DFT results

L10 AuCu (P4/mmm) was studied in optB88-vdW, where its density of states within about 0.4 eV of the Fermi level equals 0.280 states/eV per atom.

Y3Ta6ON11 (Amm2) (close pair) was studied in DFT (LDA), where its density of states within about 0.4 eV of the Fermi level equals 0.196 states/eV per atom.

Nitrogen incorporated on the sulfur sublattice (site 6 of 6) in NbSnS3Se (No. 156) (substitution level 1/18) was studied in rVV10, where its density of states within about 0.4 eV of the Fermi level equals 0.387 states/eV per atom.

Within DFT-PBEsol, Ca2Rh3Al (R-3m) is found to have a density of states within about 0.4 eV of the Fermi level of 0.675 states/eV per atom.

Within DFT-HSE06, niobium incorporated on the tungsten sublattice in Ta3W2 (No. 139) (substitution level 1/10) is found to have a density of states within about 0.4 eV of the Fermi level of 0.801 states/eV per atom.

A neutral Hf vacancy in HfAg3S4 (P-43m) (32-atom cell) was studied in AM05, where its density of states within about 0.4 eV of the Fermi level equals 0.715 states/eV per atom.

Within DFT-r2SCAN, molybdenum incorporated on the aluminum sublattice in Zr3AlC2 MAX phase (substitution level 1/6) is found to have a density of states within about 0.4 eV of the Fermi level of 0.326 states/eV per atom.

Within DFT-PBEsol, Zr8Rh (No. 139) is found to have a density of states within about 0.4 eV of the Fermi level of 1.380 states/eV per atom.

Within vdW-DF3-opt2, Mo2Co2Ni3Si8 (No. 160) is found to have a density of states within about 0.4 eV of the Fermi level of 0.453 states/eV per atom.

Within DFT (LDA), lead incorporated on the magnesium sublattice in MgFe2 (No. 227) (substitution level 1/8) is found to have a density of states within about 0.4 eV of the Fermi level of 1.029 states/eV per atom, a spin polarisation near the Fermi level of -15.38 %, a net spin moment of the cell of 26.02 μB and a largest spin moment on one atom of 1.674 μB.

Within HISS, Zr2TiNbN4 (No. 99) is found to have a density of states within about 0.4 eV of the Fermi level of 0.285 states/eV per atom.

Within DFT-PBEsol, a neutral platinum vacancy (next to 3 Al, 4 Pt, 3 Sc and 1 Y) in YScPt4Al2 (No. 187) (32 atoms/cell) is found to have a density of states within about 0.4 eV of the Fermi level of 0.518 states/eV per atom.